Calculated properties

Calculations on an O vacancy near the interface of amorphous ZrO2 on amorphous Al2O3 (3.0 Å into the amorphous Al2O3 from interface 1, at a site bonded to 3 Al) with HISS (remark: one site in one model; not converged with the cell's size; a lower structure may be missing; the same calculation in HSE06 missed its lab check) yield an effective correlation energy U (charge +1) of -0.77 eV.